Computed values

[rev-vdW-DF2] Langmuir–Hinshelwood step TaCl₅* + Si* → TaCl₄* + SiCl* on Si-precovered (11.8 Si per nm²), Si-terminated TaSi₂(101̄2), A = 1.53 nm² (remark: the surface itself rearranges): Ta-Cl distance in the transition state (breaking bond) = 3.16 Å, Cl-Si distance in the transition state (forming bond) = 2.24 Å, magnitude of the transition state's imaginary frequency (rigid slab) = 21 cm-1, net Bader charge on the adsorbate in the transition state = -0.09 e, zero-point correction to the forward barrier = -0.02 eV